Calculated properties

Cl replacing Si at the coincidence-lattice interface between Ru(0001) and Si-terminated CoSi2(111), Γ = 1/0.86 atoms/nm², 7:13 interface supercell, twisted by 5.2°, Ru lattice strained 2% and 2% by DFT-PBEsol (remark: the same calculation in r2SCAN missed its lab check; an idealized interface, with no sites tried inside the Ru; the conductor would break within itself first) → Rice-Wang change in the work of separation per solute atom (negative if embrittling) (solute on the Ru fracture surface) -3.17 eV
B at the Rh/TaN coincidence phase boundary, (111) plane of Rh against the N-terminated (0001) plane of WC-type TaN, areal solute density 1/1.00 nm⁻², commensurate 16:13 surface cells, θ = 13.9°, ε(TaN) = 1.5%, 1.5% by DFT-PBEsol (remark: the same calculation in r2SCAN missed its lab check; an idealized interface, with no sites tried inside the TaN; the fracture surfaces are metastable) → Rice-Wang change in the work of separation per solute atom (negative if embrittling) (solute on the Rh fracture surface) -0.04 eV
interfacial Au in the Cu(111)/N-TiN(111) coincidence interface (N-terminated TiN), areal solute density 1/0.66 nm⁻², commensurate 4:3 surface cells, θ = 30°, ε(TiN) = -2.4%, -2.4% by DFT-r2SCAN (remark: this method missed its lab check; an idealized interface, with no sites tried inside the TiN) → Rice-Wang change in the work of separation per solute atom (negative if embrittling) (solute on the TiN fracture surface) 1.52 eV, change in the work of separation per area (solute on the TiN fracture surface) 0.37 J/m²
Al-substituting Mg at the [001] symmetric tilt Σ5 (310) grain boundary in CsCl-type RuAl, one segregated atom for every 0.84 nm² of boundary by RPBE (remark: not checked against measurements) → Rice-Wang change in the work of separation per solute atom (negative if embrittling) (solute at its most stable site on either fracture surface) -0.35 eV
S substituting for Si at the coincidence interface of B20 CoSi(001) with Ta-terminated WC-type TaN(0001), areal solute density 1/1.54 nm⁻², commensurate 8:21 surface cells, θ = 0°, ε(TaN) = -0.5%, -1.5% by DFT-r2SCAN (remark: this method missed its lab check; an idealized interface, with no sites tried inside the TaN; the host has moments that may be an artifact; the interface was relaxed in a higher electronic state; the conductor would break within itself first) → Rice-Wang change in the work of separation per solute atom (negative if embrittling) (solute on the TaN fracture surface) -2.14 eV, change in the work of separation per area (solute on the TaN fracture surface) -0.22 J/m²
Al at the Σ7 (321)[-111] symmetric tilt grain boundary in fcc Cu, one solute atom per 0.96 nm² by DFT-PBEsol (remark: only its sign in r2SCAN was checked against measurements) → Rice-Wang change in the work of separation per solute atom (negative if embrittling) (solute at its most stable site on either fracture surface) 0.03 eV
P substituting for Al at the (112)[1-10] symmetric tilt grain boundary in θ-CuAl2, one solute atom per 0.83 nm² by DFT-PBEsol (remark: not checked against measurements; the fracture surfaces are metastable) → Rice-Wang change in the work of separation per solute atom (negative if embrittling) (solute left where the cleavage finds it) -1.05 eV
W at the Σ13 (431)[-111] symmetric tilt grain boundary in bcc Mo, one solute atom per 1.01 nm² by DFT-PBEsol (remark: only its sign in r2SCAN was checked against measurements) → Rice-Wang change in the work of separation per solute atom (negative if embrittling) (solute at its most stable site on either fracture surface) -0.01 eV
nitrogen at the Σ9 (221)[1-10] symmetric tilt grain boundary in fcc rhodium, one segregated atom for every 0.87 nm² of boundary by DFT-PBEsol (remark: only its sign in r2SCAN was checked against measurements) → Rice-Wang change in the work of separation per solute atom (negative if embrittling) (solute left where the cleavage finds it) -1.03 eV
Ru (hcp) sigma-7 (21-30)[0001] symmetric tilt boundary containing Ag, one segregated atom for every 0.61 nm² of boundary by RPBE (remark: only its sign in r2SCAN was checked against measurements; the host has moments that may be an artifact) → Rice-Wang change in the work of separation per solute atom (negative if embrittling) (solute at its most stable site on either fracture surface) -1.11 eV
Ru(0001)/β-Si3N4(0001) CSL heterointerface containing Ta, areal solute density 1/1.58 nm⁻², commensurate 25:3 surface cells, θ = 30°, ε(Si3N4) = 2.6%, 2.6% by DFT-r2SCAN (remark: this method missed its lab check; an idealized interface, with no sites tried inside the Si3N4) → Rice-Wang change in the work of separation per solute atom (negative if embrittling) (solute on the Ru fracture surface) 0.62 eV, change in the work of separation per area (solute on the Ru fracture surface) 0.06 J/m²
substitutional Cu on the Ir site at the Σ3 (112)[1-10] symmetric tilt grain boundary of CsCl-type IrAl, one segregated atom for every 0.88 nm² of boundary by DFT-r2SCAN (remark: not checked against measurements) → Rice-Wang change in the work of separation per solute atom (negative if embrittling) (solute at its most stable site on either fracture surface) -0.41 eV, change in the work of separation per area (solute at its most stable site on either fracture surface) -0.07 J/m², free-surface segregation energy from a substitutional site in bulk IrAl (negative if bound) (solute at its most stable site on either fracture surface) -0.95 eV
B substituting for Si at the coincidence interface of C54 TiSi2(001) with Ti-terminated TiN(111), one solute in every 1.38 nm², 7:19 surface cells coincident, 4.2° twist, TiN lattice strained by -3.1% and -3.6%, axes ordered from a (shortest) to c (longest) by RPBE (remark: the same calculation in r2SCAN missed its lab check; an idealized interface, with no sites tried inside the TiN; the host has moments that may be an artifact; the interface was relaxed in a higher electronic state; the conductor would break within itself first) → Rice-Wang change in the work of separation per solute atom (negative if embrittling) (solute on the TiSi2 fracture surface) -0.73 eV
carbon interstitial solute in the (112)[1-10] symmetric tilt grain boundary of WSi2 with the C11b structure, one segregated atom for every 0.82 nm² of boundary by DFT-PBEsol (remark: not checked against measurements) → Rice-Wang change in the work of separation per solute atom (negative if embrittling) (solute left where the cleavage finds it) -0.73 eV
interfacial F in the Rh(111)/Ti-TiN(111) coincidence interface (Ti-terminated TiN), areal solute density 1/1.00 nm⁻², commensurate 16:13 surface cells, θ = 13.9°, ε(TiN) = -0.4%, -0.4% by DFT-PBEsol (remark: the same calculation in r2SCAN missed its lab check; an idealized interface, with no sites tried inside the TiN; the conductor would break within itself first) → Rice-Wang change in the work of separation per solute atom (negative if embrittling) (solute on the TiN fracture surface) -4.33 eV
Al at the Ir/β-Si3N4 coincidence phase boundary, (111) plane of Ir against (0001) plane of β-Si3N4, areal solute density 1/1.60 nm⁻², commensurate 25:3 surface cells, θ = 30°, ε(Si3N4) = 3.2%, 3.2% by DFT-r2SCAN (remark: this method missed its lab check; an idealized interface, with no sites tried inside the Si3N4; may not be fully relaxed) → Rice-Wang change in the work of separation per solute atom (negative if embrittling) (solute on the Ir fracture surface) 0.26 eV, change in the work of separation per area (solute on the Ir fracture surface) 0.03 J/m²
interstitial C at the coincidence interface of tetragonal MoSi2(110) with Ru(0001), one solute atom per 1.24 nm², matched at 7:19 surface cells, rotated by 4.2°, Ru strained by 1.6% and 1.3% by DFT-PBEsol (remark: the same calculation in r2SCAN missed its lab check; an idealized interface, with no sites tried inside the Ru; the conductor would break within itself first) → Rice-Wang change in the work of separation per solute atom (negative if embrittling) (solute on the MoSi2 fracture surface) -0.31 eV
interstitial B at the Σ11 (113)[1-10] symmetric tilt grain boundary in fluorite NiSi2, one solute atom per 0.72 nm² by DFT-r2SCAN (remark: not checked against measurements) → Rice-Wang change in the work of separation per solute atom (negative if embrittling) (solute at its most stable site on either fracture surface) 0.06 eV, change in the work of separation per area (solute at its most stable site on either fracture surface) 0.01 J/m², free-surface segregation energy from an interstitial site in bulk NiSi2 (negative if bound) (solute at its most stable site on either fracture surface) -3.13 eV
Al substituting for Ni at the (101) twin boundary in MnP-type NiSi, one solute atom per 1.01 nm² by RPBE (remark: not checked against measurements; the fracture surfaces are metastable) → Rice-Wang change in the work of separation per solute atom (negative if embrittling) (solute left where the cleavage finds it) -0.34 eV
nitrogen atom in an interstitial hole at the Σ5 (310)[001] symmetric tilt coincidence-site-lattice boundary in CsCl-structure RhAl, one segregated atom for every 0.84 nm² of boundary by DFT-r2SCAN (remark: not checked against measurements) → Rice-Wang change in the work of separation per solute atom (negative if embrittling) (solute at its most stable site on either fracture surface) -0.40 eV, change in the work of separation per area (solute at its most stable site on either fracture surface) -0.08 J/m², free-surface segregation energy from an interstitial site in bulk RhAl (negative if bound) (solute at its most stable site on either fracture surface) -3.15 eV
Mg at the Σ11 (113)[1-10] symmetric tilt grain boundary of fcc Ir, one segregated atom for every 0.86 nm² of boundary by RPBE (remark: only its sign in r2SCAN was checked against measurements) → Rice-Wang change in the work of separation per solute atom (negative if embrittling) (solute left where the cleavage finds it) -0.67 eV
Al at the coincidence interface of Rh(111) with Si-terminated 3C-SiC(111), one solute atom per 0.75 nm², matched at 4:3 surface cells, rotated by 30°, SiC strained by 0.7% and 0.7% by DFT-PBEsol (remark: the same calculation in r2SCAN missed its lab check; an idealized interface, with no sites tried inside the SiC; the conductor would break within itself first; includes a transfer of charge that parted faces wouldn't have) → Rice-Wang change in the work of separation per solute atom (negative if embrittling) (solute on the SiC fracture surface) 0.43 eV
interstitial nitrogen at the commensurate Ti(0001)/RuAl(110) interface, Γ = 1/1.26 atoms/nm², 10:18 interface supercell, twisted by 5.3°, Ti lattice strained -2.2% and -4.2% by DFT-r2SCAN (remark: this method missed its lab check; an idealized interface, with no sites tried inside the Ti; the conductor would break within itself first) → Rice-Wang change in the work of separation per solute atom (negative if embrittling) (solute on the RuAl fracture surface) 1.05 eV, change in the work of separation per area (solute on the RuAl fracture surface) 0.13 J/m²
Mn at the Cu/β-Si3N4 coincidence phase boundary, (111) plane of Cu against (0001) plane of β-Si3N4, areal solute density 1/0.50 nm⁻², commensurate 9:1 surface cells, θ = 0°, ε(Si3N4) = -0.3%, -0.3% by DFT-r2SCAN (remark: this method missed its lab check; an idealized interface, with no sites tried inside the Si3N4; the conductor would break within itself first; the fracture surfaces are metastable; includes a transfer of charge that parted faces wouldn't have) → Rice-Wang change in the work of separation per solute atom (negative if embrittling) (solute on the Si3N4 fracture surface) -0.75 eV, change in the work of separation per area (solute on the Si3N4 fracture surface) -0.24 J/m²